First-principles data

Task: estimate the transition-state theory on r2SCAN+rVV10 result for the reaction Si-O + NH3 → Si-NH2 + H-O of one molecule with one Si-O bond in borosilicate glass with an atomic ratio B:Si = 4:15 (modeled as Si30B8O72) (attack at Si in 4-fold O coordination, leaving O attached to 1 B and 1 Si with a bond angle of 126°, at one 1.62 Å bond selected for a low-energy TS) (remark: not checked against measurements; the glass is a bond-switching model; the highest of 2 saddles; rough, as the saddle's unstable mode wasn't resolved; a higher saddle may lie on the way; no tunnelling or back reaction).
Answer: log10 of the attempt frequency in s⁻¹ at 25 °C, including the zero-point energy factor 11.9, lg k at 400 °C (rate constant k in s⁻¹, reactant molecule already beside the bond) 4.4, common logarithm of the rate per bond in s⁻¹ at sorption equilibrium with 1 bar of gas at 400 °C -1.0, log10 of the attempt frequency in s⁻¹ at 400 °C, including the zero-point energy factor 11.4, lg k at 900 °C (rate constant k in s⁻¹, reactant molecule already beside the bond) 7.1 and common logarithm of the rate per bond in s⁻¹ at sorption equilibrium with 1 bar of gas at 900 °C 1.5